Computed values

When orthorhombic AgLi₂As in Cmcm, #63 is calculated with r2SCAN+rVV10, the total magnetic moment per atom is 0.0 Bohr magnetons per atom.
We ran r2SCAN+rVV10 on trigonal Li₂TeCl₆ in P3̄1m, #162 and found that its total magnetic moment per atom is 0.0 Bohr magnetons per atom.
When tetragonal Ti₅Ba₂O₉ in P4/mmm, #123 is calculated with DFT (r2SCAN), the formation enthalpy is -3.1 eV atom⁻¹.
We ran DFT (r2SCAN) on rhombohedral Al₂SeS in R3m, #160 and found that its formation enthalpy is -0.9 eV atom⁻¹.
When the tetragonal Al₃GaSb₄(102) surface in I4̄2m, #121 is calculated with DFT (r2SCAN), the r2SCAN molecular adsorption energy of NH₃ is -1.51 eV.
When tetragonal AlZnCaLiO₄ in I4̄, #82 is calculated with hybrid DFT (HSE06), the cell volume per atom is 11 Å^3/atom.
We ran DFT (PBEsol) on orthorhombic VTaB₂ in Cmcm, #63 and found that its cell volume per atom is 10 Å^3/atom.
We ran DFT (r2SCAN) on the tetragonal SnRh₆U(113) surface in P4/mmm, #123 and found that its E_vac − EF is 4.2 eV.
When monoclinic WTeSe in C2/m, #12 is calculated with rev-vdW-DF2, the formation enthalpy is -0.3 eV atom⁻¹.
We ran DFT (r2SCAN) on tetragonal In₄Sc₆Y₂Ba₂O₃ in I4̄m2, #119 and found that its cell volume per atom is 23 Å^3/atom.
When monoclinic Bi₄PtRh₃SrK in Pm, #6 is calculated with r2SCAN+rVV10, the total magnetic moment per atom is 0.0 Bohr magnetons per atom.
When La3CSb in Pm-3m is calculated with r2SCAN+rVV10, the density is 6.63 g cm⁻³, the formation energy with respect to competing phases is 58 meV per atom, the cohesive energy per atom is 5.36 eV atom⁻¹ and the electronic density of states at the Fermi level N(EF) is 0.71 per eV per atom.
When Mg2Hg8SeS9 in P1 is calculated with a fit to the RPA's screening (on r2SCAN's bands), the screening parameter μ is 1.26 Å⁻¹.
We ran DFT (r2SCAN) on the (001) surface of Nb7Pd4Pt12Au4 in Cm and found that its E_surf is 1.0 J/m2.
We ran DFT (r2SCAN) on triclinic Cr₄MnRb₃Sb₂O₁₄ in P1̄, #2 and found that its shear modulus G is 29 GPa and its Young's modulus E is 77 GPa.
When rhombohedral CaCO₃ (calcium carbonate) in R3m, #160 is calculated with hybrid DFT (HSE06), the calculated energy band gap is 6.2 eV.
We ran r2SCAN+rVV10 on α-tin in Fd3̄m, #227 and found that its shear modulus G is 25 GPa and its Young's modulus E is 64 GPa. Experiment gives Sn (I41/amd) a shear modulus of 20 GPa. Experiment gives Sn (body-centred tetragonal, I41/amd) a Young's modulus of 55 GPa.
We ran DFT (r2SCAN) on rhombohedral Ti₃Be₂N₄ in R3̄m, #166 and found that its cell volume per atom is 8 Å^3/atom.
When trigonal W₂MgCaN₄ in P3̄m1, #164 is calculated with r2SCAN+rVV10, the formation enthalpy is -1.1 eV atom⁻¹.
When tetragonal Ru₄Sc₅Sr in P4/nmm, #129 is calculated with DFT (r2SCAN), the total magnetic moment per atom is 0.0 Bohr magnetons per atom.
We ran DFT (r2SCAN) on rhombohedral Bi₂₄O₃₉B₂ in R3, #146 and found that its calculated energy band gap is 2.7 eV.
When tetragonal Ag₉Mg₅ in P4/mmm, #123 is calculated with DFT (r2SCAN), the formation enthalpy is -0.1 eV atom⁻¹.
When Pb2Mo3O8 in R3m is calculated with hybrid DFT (HSE06), the calculated minimum direct band gap is 2.18 eV.
When monoclinic Ir₂La₅O₁₂ in C2/m, #12 is calculated with hybrid DFT (HSE06), the calculated energy band gap is 0.8 eV.